## MnCo in No. 187, -3% uniaxial strain along [0001]
TPSS results
electronic density of states near the Fermi level (within about 0.2 eV): 1.239 states/eV per atom
average Fermi velocity: 3.222 10⁵ m/s

## Li$_{3}$Zr$_{2}$Ir$_{3}$B in No. 160
revPBE results
electronic density of states near the Fermi level (within about 0.2 eV): 0.578 states/eV per atom

## MnFeNi$_{6}$ in No. 123, +1.5% biaxial strain in the (001) plane
DFT-PBE results
electronic density of states near the Fermi level (within about 0.2 eV): 0.723 states/eV per atom
spin polarization near E$_{F}$: -43.72 %
largest local magnetic moment (spin contribution): 3.391 Bohr magnetons
ΔE vs. the undeformed cell: 3.388 meV/atom
mean in-plane stress (negative in compression): 3.247 GPa

## WPCl in No. 187, on the lattice of WPBr
optB88-vdW results
electronic density of states near the Fermi level (within about 0.2 eV): 0.894 states/eV per atom

## NiPt$_{3}$GeSi$_{3}$ in No. 6
DFT-PBEsol results
electronic density of states near the Fermi level (within about 0.2 eV): 0.306 states/eV per atom

## RuO2 in P42/mnm
TPSS results
electronic density of states near the Fermi level (within about 0.2 eV): 0.509 states/eV per atom

## In$_{5}$PdSn$_{2}$ in No. 25
DFT (LDA) results
electronic density of states near the Fermi level (within about 0.2 eV): 0.401 states/eV per atom

## K$_{2}$ZrWO$_{6}$ in No. 123
SCAN results
electronic density of states near the Fermi level (within about 0.2 eV): 0.091 states/eV per atom

## AuIn$_{2}$ in No. 225, +0.5% biaxial strain in the (001) plane
PBEsol+D3(BJ) results
electronic density of states near the Fermi level (within about 0.2 eV): 0.335 states/eV per atom
average Fermi velocity: 11.54 10⁵ m/s
ΔE vs. the undeformed cell: 0.403 meV/atom
mean in-plane stress (negative in compression): 0.601 GPa

## NaAl$_{2}$As$_{2}$ in No. 166, on the lattice of NaSn2As2
DFT (LDA) results
electronic density of states near the Fermi level (within about 0.2 eV): 0.288 states/eV per atom

## Co$_{2}$InSb in No. 12, -4.5% biaxial strain in the (100) plane
vdW-DF-C09 results
electronic density of states near the Fermi level (within about 0.2 eV): 1.102 states/eV per atom

## BaSrCd$_{4}$Si$_{4}$ in No. 8
DFT-PBEsol results
remark: doubtful
electronic density of states near the Fermi level (within about 0.2 eV): 0.327 states/eV per atom

## MnCoPdNi in No. 25, +1% biaxial strain in the (010) plane
DFT-PBEsol results
electronic density of states near the Fermi level (within about 0.2 eV): 0.857 states/eV per atom
average Fermi velocity: 2.600 10⁵ m/s
spin polarization near E$_{F}$: -45.69 %
largest local magnetic moment (spin contribution): 3.353 Bohr magnetons
ΔE vs. the undeformed cell: 1.578 meV/atom
mean in-plane stress (negative in compression): 1.944 GPa

## SnSi2CGe2 in I-4m2, +0.8% biaxial strain in the (001) plane
DFT-r2SCAN results
remark: doubtful
electronic density of states near the Fermi level (within about 0.2 eV): 0.195 states/eV per atom
ΔE vs. the undeformed cell: 1.091 meV/atom

## MnFeSSe, sheet, -1.2% uniaxial strain in its plane, at right angles to a shortest lattice vector
DFT (LDA) results
remark: doubtful
electronic density of states near the Fermi level (within about 0.2 eV): 0.720 states/eV per atom
spin polarization near E$_{F}$: -36.33 %
largest local magnetic moment (spin contribution): 1.859 Bohr magnetons

## ε-Cu3Sn in Pmmn, +3.6% biaxial strain in the (001) plane
DFT-PBEsol results
electronic density of states near the Fermi level (within about 0.2 eV): 0.252 states/eV per atom
mean in-plane stress (negative in compression): 4.685 GPa